Relaxed structures from a DFT study of Mo on Zn's site in Zn2SnO4 (P4122)

They can include metastable forms and reference structures, such as a clean host or a free molecule. Learned potentials proposed many of the starting structures, and made any amorphous part.

A periodic cell (MoO64Sn16Zn31, charge +3, atomic moments summing to 0.9 μB), relaxed in r2SCAN with forces of up to 0.23 eV/Å left:
112
Lattice="6.133 6.133 -8.6148 6.133 -6.133 -8.6148 -6.133 6.133 -8.6148" pbc="T T T"
Zn 4.655 6.083 -23.71
O 6.08 4.607 -23.612
O 4.561 3.211 -21.622
O 4.606 6.076 -21.611
Sn 3.074 4.709 -21.531
Zn 6.083 4.653 -21.514
O 7.716 3.242 -21.449
Zn 4.544 7.694 -20.46
O 2.935 4.56 -19.463
O 6.21 4.575 -19.454
Sn 7.567 3.052 -19.372
O 2.921 1.574 -19.324
O 6.188 1.561 -19.322
O 9.066 1.577 -19.307
O 2.927 7.718 -19.301
Zn 4.564 4.581 -18.308
O 7.699 0.048 -17.288
Sn 3.054 1.424 -17.293
O 1.558 2.907 -17.31
O 7.716 2.927 -17.307
O 1.57 6.197 -17.291
O 1.585 9.057 -17.311
O 1.535 0.086 -17.222
O 10.712 0.074 -17.16
Zn 6.13 1.363 -17.229
Sn 9.187 1.43 -17.239
O 4.573 6.184 -17.176
Zn 0.007 7.51 -17.229
Sn 3.072 7.566 -17.234
O 4.542 0.056 -17.137
O 4.516 2.901 -17.108
Zn 1.545 4.596 -16.18
Zn 7.68 4.582 -16.15
Zn 1.563 10.674 -16.152
O 9.374 1.579 -15.158
O 3.217 7.706 -15.158
Zn 4.828 -0.058 -15.083
O 3.05 1.595 -15.093
O 6.036 1.559 -15.122
Sn 4.732 3.104 -15.069
Zn -1.38 6.173 -15.065
Zn 4.772 6.154 -15.085
O -0.046 7.713 -15.124
Sn -1.422 9.208 -15.082
O 3.222 -1.578 -14.973
O 9.345 -1.571 -14.99
O 0.014 1.644 -14.995
O 3.181 4.518 -14.988
O -0.06 4.55 -15.003
O 6.082 4.588 -15.014
Mo 1.527 1.528 -13.997
Zn 7.682 1.578 -13.98
Zn 1.57 7.686 -14.016
O 4.604 -2.965 -13.011
O 4.547 -0.058 -12.992
O 1.644 0.016 -13.002
O -1.579 3.221 -13.022
O 4.518 3.185 -13.017
O -1.593 6.104 -12.98
O 4.584 6.081 -12.989
Sn 3.155 -1.527 -12.906
Zn 6.172 -1.374 -12.928
O 7.715 -0.042 -12.874
O 1.599 3.044 -12.901
Sn 3.102 4.729 -12.934
Zn -0.064 4.834 -12.918
Zn 6.148 4.771 -12.917
O 1.559 6.034 -12.879
O 7.726 -2.91 -12.839
O 7.706 3.221 -12.835
Zn -1.562 7.71 -11.851
Zn 4.587 7.676 -11.852
Zn 4.586 1.555 -11.821
O 2.911 -1.542 -10.863
O 0.06 4.54 -10.867
O 2.9 4.512 -10.894
O 6.204 -4.564 -10.75
Sn 7.57 -3.053 -10.782
O 6.187 -1.559 -10.832
Zn 7.512 0.014 -10.769
O 0.086 1.528 -10.773
Sn 7.561 3.069 -10.761
O -3.215 4.575 -10.84
O 6.185 4.575 -10.825
Zn 1.371 6.124 -10.77
O 2.905 1.554 -10.684
O 6.189 1.569 -10.709
Sn 1.421 3.048 -10.704
Zn 1.384 -0.038 -10.637
Zn 4.596 -1.539 -9.683
Zn -1.569 4.561 -9.696
Zn 4.58 4.563 -9.697
Zn 6.099 -4.749 -8.745
O 1.574 2.921 -8.674
O 1.573 0.07 -8.631
Zn -0.002 1.367 -8.604
Sn 3.08 1.441 -8.597
O 4.589 -3.228 -8.512
O 4.569 0.056 -8.545
O -1.556 2.919 -8.544
O 4.558 2.938 -8.533
Zn 1.572 4.567 -7.525
Sn 4.607 -2.978 -6.471
O -0.04 1.56 -6.521
O 3.222 1.595 -6.539
Sn -1.41 3.048 -6.478
O 3.168 -1.527 -6.373
O -0.035 4.545 -6.397
Zn 1.571 1.574 -5.385
Sn 3.051 -1.412 -4.292
O 1.56 -0.042 -4.252
Zn 1.372 -0.004 -2.169

A periodic cell (MoO160Sn40Zn79, charge +4), relaxed in r2SCAN:
280
Lattice="6.133 12.266 -8.6148 6.133 12.266 8.6148 12.266 -6.133 -8.6148" pbc="T T T"
O 18.383 7.709 -15.346
Zn 16.876 6.11 -14.892
O 16.82 3.21 -13.003
O 16.821 9.301 -13.031
Sn 15.308 4.665 -12.874
O 13.834 6.057 -12.859
O 16.817 6.068 -12.915
O 19.96 9.332 -12.853
Zn 18.393 10.901 -12.898
O 13.856 9.319 -12.842
Zn 16.834 7.697 -11.783
O 15.197 10.671 -10.855
Zn 13.654 0.034 -10.785
O 15.183 4.539 -10.824
O 12.319 4.562 -10.82
Sn 13.699 9.188 -10.76
Sn 19.829 9.195 -10.762
O 12.332 10.696 -10.833
O 18.448 10.685 -10.834
Zn 19.765 12.255 -10.766
O 12.313 1.55 -10.707
O 15.186 1.567 -10.68
Sn 13.678 3.058 -10.749
Zn 13.631 6.123 -10.745
O 12.323 7.696 -10.712
O 15.185 7.701 -10.675
O 18.466 7.69 -10.715
O 18.454 13.818 -10.722
O 21.337 13.853 -10.685
Zn 10.699 4.577 -9.697
Zn 16.84 4.57 -9.671
Zn 10.735 10.665 -9.704
Zn 16.839 10.704 -9.686
O 13.836 0.039 -8.684
O 13.835 2.909 -8.684
O 13.835 6.186 -8.659
O 7.723 9.074 -8.7
O 13.84 9.051 -8.69
O 13.836 12.309 -8.67
O 19.956 12.315 -8.676
O 19.98 15.186 -8.704
Mo 12.265 -4.882 -8.616
Zn 12.263 1.379 -8.608
Sn 15.335 1.436 -8.608
O 10.708 6.187 -8.553
O 16.837 6.193 -8.562
Zn 12.275 7.5 -8.607
Zn 18.402 7.507 -8.612
Sn 9.216 7.554 -8.612
Sn 15.332 7.559 -8.605
O 10.665 12.311 -8.574
O 16.834 12.315 -8.558
Zn 12.314 13.626 -8.594
Zn 18.392 13.639 -8.614
Sn 15.34 13.689 -8.617
Sn 21.453 13.68 -8.616
O 10.692 0.042 -8.541
O 10.699 2.924 -8.533
O 10.688 9.063 -8.523
O 16.82 9.055 -8.533
O 7.553 12.395 -8.533
O 16.823 15.183 -8.531
Zn 13.834 -1.48 -7.481
Zn 7.697 4.579 -7.54
Zn 13.82 4.567 -7.542
Zn 13.825 10.693 -7.541
Zn 19.95 10.699 -7.549
Zn 19.923 16.794 -7.526
Zn 7.674 10.463 -7.348
O 9.422 -4.607 -6.575
O 9.319 13.857 -6.591
O 9.348 1.572 -6.548
O 12.212 1.56 -6.515
O 15.476 1.575 -6.537
Sn 10.841 3.073 -6.463
Zn 10.891 6.125 -6.456
Zn 17.026 6.128 -6.478
O 6.083 7.748 -6.523
O 9.33 7.731 -6.544
O 12.208 7.692 -6.508
O 15.483 7.702 -6.53
O 18.333 7.698 -6.51
Sn 4.668 9.197 -6.454
Sn 10.844 9.19 -6.453
Sn 16.967 9.201 -6.47
Zn 10.898 12.259 -6.451
Zn 17.021 12.265 -6.465
O 12.189 13.831 -6.53
O 15.466 13.834 -6.545
O 18.336 13.828 -6.51
O 21.595 13.851 -6.545
Sn 16.957 15.327 -6.459
Zn 17.011 18.389 -6.463
Sn 10.787 -3.002 -6.446
O 9.305 -1.596 -6.39
O 12.198 -1.589 -6.42
Zn 10.877 0.038 -6.438
O 9.344 4.558 -6.378
O 12.219 4.566 -6.396
O 15.481 4.559 -6.377
O 9.331 10.693 -6.371
O 12.2 10.705 -6.407
O 15.473 10.68 -6.374
O 18.344 10.694 -6.396
O 5.993 10.777 -6.442
Sn 10.858 15.359 -6.445
O 12.216 16.847 -6.402
O 15.467 16.818 -6.379
O 18.333 16.828 -6.4
O 21.593 16.849 -6.367
Zn 7.698 1.56 -5.394
Zn 13.828 1.561 -5.387
Zn 7.696 7.671 -5.371
Zn 13.825 7.682 -5.398
Zn 13.829 13.832 -5.386
Zn 19.94 13.814 -5.379
Zn 7.846 13.82 -5.281
Zn 19.892 19.934 -5.329
O 10.691 -0.079 -4.372
O 4.544 3.197 -4.395
O 10.694 3.199 -4.392
O 16.844 3.223 -4.377
O 4.573 6.076 -4.367
O 10.709 6.071 -4.357
O 10.691 9.346 -4.385
O 16.833 9.338 -4.378
O 10.67 12.226 -4.377
O 10.663 15.462 -4.395
O 16.816 15.475 -4.391
O 10.7 18.338 -4.366
O 16.834 18.343 -4.37
Zn 6.133 -1.381 -4.31
Sn 9.183 -1.435 -4.293
O 7.693 -0.063 -4.257
O 13.823 -0.067 -4.266
Sn 9.207 4.692 -4.306
Sn 15.33 4.69 -4.321
Zn 6.15 4.753 -4.318
Zn 12.269 4.755 -4.309
O 7.709 6.07 -4.252
O 16.857 6.061 -4.329
Sn 9.199 10.826 -4.289
Sn 15.326 10.844 -4.316
Zn 6.112 10.851 -4.255
Zn 12.253 10.91 -4.311
Zn 18.396 10.903 -4.329
O 7.669 12.189 -4.284
O 13.823 12.209 -4.257
O 16.836 12.199 -4.347
Sn 9.198 16.973 -4.302
Zn 12.273 17.034 -4.296
Sn 15.328 16.972 -4.311
Zn 18.381 17.012 -4.297
O 7.71 3.197 -4.224
O 13.852 3.205 -4.222
O 13.856 6.085 -4.232
O 13.861 9.328 -4.221
O 19.975 9.308 -4.2
O 7.692 9.351 -4.236
O 19.969 12.188 -4.239
O 13.833 15.48 -4.228
O 19.971 15.451 -4.209
O 13.835 18.357 -4.243
Zn 4.642 1.551 -3.291
Zn 16.676 7.695 -3.34
Zn 10.703 1.558 -3.237
Zn 4.574 7.678 -3.216
Zn 10.708 7.685 -3.234
Zn 10.713 13.829 -3.21
Zn 16.835 13.838 -3.24
Zn 10.711 19.95 -3.244
Zn 16.852 19.949 -3.238
Zn 7.512 -0.001 -2.153
Sn 13.689 3.049 -2.159
Sn 7.571 3.059 -2.155
O 2.962 4.543 -2.228
O 9.064 4.544 -2.238
O 6.207 4.565 -2.226
O 12.335 4.563 -2.201
O 15.204 4.554 -2.239
Zn 7.527 6.13 -2.157
Zn 13.626 6.117 -2.163
Sn 7.562 9.188 -2.151
Sn 13.672 9.229 -2.171
Sn 19.88 9.268 -2.169
O 6.188 10.691 -2.195
O 9.046 10.694 -2.235
O 12.315 10.723 -2.219
O 15.2 10.676 -2.238
O 18.466 10.678 -2.192
Zn 13.643 12.296 -2.165
Sn 13.698 15.349 -2.155
O 9.049 16.82 -2.241
O 15.191 16.833 -2.24
O 12.322 16.852 -2.21
Zn 13.645 18.411 -2.155
Sn 13.732 21.469 -2.159
O 6.168 1.566 -2.074
O 9.052 1.559 -2.075
O 6.193 7.69 -2.101
O 9.066 7.715 -2.076
O 12.343 7.699 -2.088
Zn 7.502 12.252 -2.13
O 9.05 13.837 -2.084
O 12.325 13.849 -2.103
O 15.194 13.849 -2.074
O 12.32 20.017 -2.09
O 15.207 19.999 -2.065
O 2.844 1.532 -2.04
O 15.211 7.728 -2.024
O 18.415 7.712 -1.884
Zn 16.862 4.329 -1.261
Zn 4.634 4.638 -1.091
Zn 10.701 4.557 -1.081
Zn 10.696 10.717 -1.08
Zn 16.833 10.79 -1.132
Zn 10.704 16.847 -1.084
O 1.457 2.819 -0.073
O 7.703 2.912 -0.084
O 7.696 6.186 -0.06
O 16.978 6.261 -0.081
O 7.712 9.052 -0.085
O 13.851 9.125 -0.084
O 13.831 12.348 -0.072
O 7.709 15.187 -0.083
O 13.847 15.207 -0.086
O 13.834 18.47 -0.058
Sn 3.178 1.501 -0.013
O 10.694 6.177 0.049
O 13.867 6.175 -0.043
Zn 6.139 7.513 0.003
Zn 12.216 7.484 -0.029
Sn 9.194 7.557 -0.004
Sn 15.218 7.633 0.012
O 7.703 12.326 -0.049
O 10.71 12.332 0.043
Sn 9.205 13.697 -0.011
Zn 12.266 13.672 -0.006
Sn 15.334 13.717 -0.005
Zn 12.27 19.76 -0.001
O 4.548 2.989 0.082
O 4.569 6.2 0.07
O 16.942 8.951 0.073
O 4.554 9.057 0.087
O 10.699 9.05 0.064
O 10.686 15.201 0.071
O 10.701 18.464 0.06
O 10.677 21.334 0.088
Zn 7.7 4.571 1.068
Zn 7.689 10.7 1.059
Zn 13.778 10.782 1.074
O 6.083 7.71 2.105
O 9.354 7.706 2.064
O 12.236 7.693 2.063
Sn 10.848 9.191 2.129
Zn 10.896 12.275 2.134
O 9.354 13.845 2.059
O 12.211 13.839 2.098
Sn 10.841 15.34 2.137
O 3.196 4.539 2.237
Zn 4.773 6.152 2.162
Sn 4.705 9.199 2.152
O 6.077 10.702 2.197
O 9.348 10.677 2.209
O 12.2 10.704 2.215
O 9.332 16.815 2.235
O 12.207 16.846 2.206
Zn 10.905 18.41 2.153
Zn 7.705 7.683 3.217
Zn 7.707 13.84 3.164
O 10.7 9.327 4.206
O 10.693 12.2 4.247
Sn 9.221 10.806 4.258
Zn 6.154 10.868 4.257
O 7.715 12.213 4.3
Sn 9.215 16.969 4.287
O 7.713 9.353 4.39
Zn 7.653 12.252 6.275
O 9.071 10.725 6.366
O 6.273 10.783 6.443

A periodic cell (MoO160Sn40Zn79, charge +2, atomic moments summing to 1.9 μB), relaxed in r2SCAN:
280
Lattice="6.133 12.266 -8.6148 6.133 12.266 8.6148 12.266 -6.133 -8.6148" pbc="T T T"
O 18.372 7.743 -15.226
Zn 16.94 6.116 -15.009
O 16.823 3.217 -13.008
O 16.825 6.083 -12.97
O 16.812 9.326 -12.997
Sn 15.321 4.692 -12.907
O 13.831 6.073 -12.867
Zn 18.394 10.898 -12.909
O 13.849 9.336 -12.837
O 19.963 9.341 -12.846
Zn 16.833 7.687 -11.808
Zn 13.653 0.02 -10.778
Sn 13.695 3.065 -10.765
O 12.323 4.563 -10.824
O 15.191 4.553 -10.846
Zn 13.636 6.128 -10.759
Sn 13.7 9.193 -10.762
Sn 19.829 9.198 -10.766
O 12.33 10.696 -10.828
O 15.193 10.683 -10.845
O 18.453 10.695 -10.826
Zn 19.772 12.262 -10.767
O 12.323 1.56 -10.713
O 15.194 1.574 -10.686
O 12.323 7.697 -10.714
O 15.188 7.705 -10.678
O 18.46 7.695 -10.715
O 18.458 13.825 -10.718
O 21.33 13.845 -10.686
Zn 10.701 4.575 -9.699
Zn 16.841 4.577 -9.69
Zn 10.728 10.672 -9.699
Zn 16.841 10.705 -9.685
O 13.837 0.049 -8.676
O 13.84 2.92 -8.696
O 13.835 6.187 -8.665
O 7.717 9.066 -8.698
O 13.842 9.055 -8.693
O 13.839 12.317 -8.667
O 19.963 12.32 -8.671
O 19.977 15.186 -8.699
Mo 12.279 -4.729 -8.613
O 10.697 0.045 -8.552
Zn 12.265 1.378 -8.614
Sn 15.335 1.438 -8.614
O 10.703 6.186 -8.559
O 16.835 6.191 -8.56
Zn 12.271 7.501 -8.611
Zn 18.4 7.506 -8.612
Sn 9.206 7.556 -8.615
Sn 15.332 7.562 -8.607
O 10.706 12.3 -8.564
O 16.836 12.32 -8.558
O 7.647 12.357 -8.605
Zn 12.294 13.634 -8.601
Zn 18.398 13.639 -8.614
Sn 15.34 13.695 -8.619
Sn 21.463 13.69 -8.616
O 10.693 2.922 -8.536
O 10.69 9.055 -8.528
O 16.821 9.056 -8.528
O 16.823 15.191 -8.531
Zn 13.826 -1.516 -7.509
Zn 7.69 4.571 -7.545
Zn 13.823 4.57 -7.539
Zn 7.692 10.625 -7.481
Zn 13.826 10.699 -7.539
Zn 19.95 10.701 -7.547
Zn 19.934 16.808 -7.53
O 9.336 13.846 -6.562
O 9.365 -4.577 -6.546
Zn 10.889 0.018 -6.451
O 9.345 1.57 -6.548
O 12.21 1.564 -6.517
O 15.475 1.578 -6.543
Sn 10.835 3.07 -6.465
Zn 10.89 6.129 -6.46
Zn 17.023 6.132 -6.463
O 6.08 7.72 -6.52
O 9.338 7.716 -6.546
O 12.209 7.694 -6.512
O 15.479 7.705 -6.535
O 18.34 7.696 -6.509
Sn 4.694 9.202 -6.461
Sn 10.84 9.194 -6.458
Sn 16.969 9.197 -6.46
Zn 17.022 12.265 -6.461
O 12.201 13.832 -6.52
O 15.471 13.836 -6.546
O 18.338 13.831 -6.511
O 21.605 13.849 -6.546
Sn 10.843 15.343 -6.456
Sn 16.96 15.33 -6.46
Zn 17.015 18.396 -6.463
Sn 10.775 -3.033 -6.422
O 9.31 -1.581 -6.375
O 12.188 -1.589 -6.419
O 9.338 4.554 -6.38
O 12.212 4.565 -6.404
O 15.476 4.561 -6.372
O 6.043 10.741 -6.424
O 9.339 10.692 -6.381
O 12.209 10.697 -6.404
O 15.474 10.681 -6.372
O 18.343 10.697 -6.399
Zn 10.904 12.26 -6.444
O 12.207 16.839 -6.41
O 15.466 16.819 -6.38
O 18.333 16.831 -6.401
O 21.599 16.835 -6.378
Zn 7.695 1.56 -5.394
Zn 13.829 1.562 -5.388
Zn 7.697 7.683 -5.386
Zn 13.827 7.684 -5.392
Zn 13.831 13.821 -5.388
Zn 19.956 13.821 -5.39
Zn 19.924 19.958 -5.362
Zn 7.755 13.835 -5.343
O 10.696 -0.065 -4.366
O 4.549 3.206 -4.395
O 10.691 3.203 -4.396
O 16.834 3.216 -4.383
O 4.576 6.082 -4.37
O 10.704 6.072 -4.36
O 10.687 9.343 -4.39
O 16.832 9.336 -4.377
O 10.691 12.211 -4.364
O 10.675 15.468 -4.395
O 16.818 15.474 -4.39
O 10.698 18.34 -4.366
O 16.83 18.342 -4.366
Zn 6.127 -1.375 -4.306
Sn 9.186 -1.42 -4.288
O 7.689 -0.053 -4.251
O 13.825 -0.062 -4.264
Sn 9.202 4.697 -4.309
Sn 15.336 4.699 -4.306
Zn 6.142 4.755 -4.314
Zn 12.268 4.754 -4.311
O 7.703 6.074 -4.255
O 16.846 6.073 -4.337
Sn 9.196 10.832 -4.306
Sn 15.331 10.832 -4.308
Zn 6.127 10.883 -4.296
Zn 12.263 10.891 -4.305
Zn 18.398 10.897 -4.315
O 7.687 12.209 -4.274
O 13.83 12.203 -4.252
O 16.835 12.2 -4.349
Sn 9.197 16.971 -4.305
Zn 12.267 17.026 -4.305
Sn 15.326 16.968 -4.31
Zn 18.39 17.022 -4.303
O 7.709 3.201 -4.226
O 13.852 3.206 -4.222
O 13.842 6.077 -4.243
O 7.702 9.346 -4.234
O 13.853 9.33 -4.217
O 19.985 9.327 -4.226
O 19.968 12.201 -4.248
O 13.837 15.471 -4.228
O 19.977 15.464 -4.222
O 13.829 18.346 -4.25
Zn 4.6 1.561 -3.253
Zn 16.773 7.693 -3.261
Zn 10.71 1.565 -3.236
Zn 4.58 7.696 -3.234
Zn 10.708 7.691 -3.237
Zn 10.71 13.827 -3.227
Zn 16.84 13.832 -3.237
Zn 10.709 19.958 -3.238
Zn 16.844 19.954 -3.235
Sn 7.57 3.062 -2.157
Sn 13.697 3.059 -2.155
O 2.959 4.554 -2.24
O 6.201 4.566 -2.216
O 9.061 4.551 -2.239
O 12.325 4.56 -2.208
O 15.198 4.557 -2.229
Zn 7.516 6.134 -2.158
Zn 13.625 6.121 -2.161
Sn 7.564 9.197 -2.158
Sn 13.69 9.204 -2.155
Sn 19.89 9.239 -2.187
O 6.19 10.7 -2.211
O 9.052 10.694 -2.241
O 12.326 10.704 -2.206
O 15.202 10.673 -2.232
O 18.478 10.682 -2.192
Zn 13.641 12.275 -2.158
Sn 13.698 15.335 -2.156
O 9.052 16.821 -2.241
O 12.322 16.836 -2.211
O 15.189 16.824 -2.24
Zn 13.64 18.4 -2.155
Sn 13.705 21.467 -2.154
Zn 7.506 0 -2.147
O 2.894 1.548 -2.061
O 6.18 1.568 -2.086
O 9.058 1.569 -2.074
O 6.191 7.698 -2.102
O 9.062 7.715 -2.074
O 12.328 7.698 -2.093
Zn 7.508 12.263 -2.148
O 9.054 13.842 -2.079
O 12.324 13.835 -2.103
O 15.194 13.841 -2.073
O 12.322 19.983 -2.096
O 15.196 19.988 -2.068
O 15.196 7.71 -2.045
O 18.414 7.751 -1.987
Zn 16.844 4.512 -1.114
Zn 4.613 4.605 -1.077
Zn 10.702 4.572 -1.083
Zn 10.699 10.714 -1.084
Zn 16.841 10.746 -1.106
Zn 10.703 16.844 -1.085
O 1.547 2.874 -0.08
O 7.707 2.919 -0.085
O 7.694 6.191 -0.058
O 7.708 9.059 -0.088
O 13.858 9.074 -0.075
O 7.7 12.325 -0.053
O 13.832 12.329 -0.061
O 7.708 15.188 -0.084
O 13.843 15.192 -0.086
O 13.831 18.461 -0.056
Sn 3.14 1.431 -0.005
O 13.82 6.168 -0.046
O 16.873 6.213 0.021
Zn 6.135 7.515 0
Zn 12.236 7.508 -0.012
Sn 9.194 7.565 -0.003
Sn 15.268 7.553 0.012
O 10.702 12.326 0.049
Zn 12.264 13.648 -0.005
Sn 9.202 13.698 -0.007
Sn 15.334 13.701 -0.004
Zn 12.268 19.77 -0.002
O 4.548 2.946 0.079
O 4.568 6.197 0.063
O 10.693 6.188 0.052
O 16.874 8.995 0.082
O 4.556 9.064 0.085
O 10.689 9.061 0.077
O 10.686 15.197 0.076
O 10.703 18.46 0.053
O 10.684 21.332 0.085
Zn 7.693 4.572 1.068
Zn 7.685 10.703 1.066
Zn 13.791 10.735 1.076
O 6.078 7.708 2.102
O 9.34 7.71 2.067
O 12.212 7.702 2.086
Sn 10.828 9.198 2.148
Zn 10.887 12.269 2.148
O 9.345 13.843 2.065
O 12.206 13.833 2.097
Sn 10.836 15.337 2.143
Zn 10.902 18.406 2.146
O 3.196 4.543 2.235
Zn 4.766 6.146 2.158
Sn 4.702 9.205 2.154
O 6.077 10.705 2.213
O 9.333 10.688 2.231
O 12.197 10.701 2.215
O 9.336 16.822 2.229
O 12.207 16.837 2.205
Zn 7.696 7.686 3.224
Zn 7.701 13.82 3.202
O 10.689 9.336 4.221
Sn 9.204 10.823 4.291
Zn 6.139 10.88 4.3
O 10.691 12.208 4.255
Sn 9.213 16.979 4.287
O 7.708 9.347 4.394
O 7.703 12.218 4.363
O 6.229 10.747 6.435
O 9.065 10.705 6.381
Zn 7.596 12.249 6.4
